Calculated properties

| crystal | system | method | remark | ¹⁷O quadrupolar coupling constant C_Q [MHz] |
|---|---|---|---|---|
| melt-quenched amorphous InGaZnO$_4$ (quench rate 3 K/ps) | O atom (bonded to 4 In at 2.16 to 2.40 Å), defect-free, melt-quenched sample 3 | r2SCAN with semicore states | such values missed their lab check; a learned potential made the glass | 1.30 |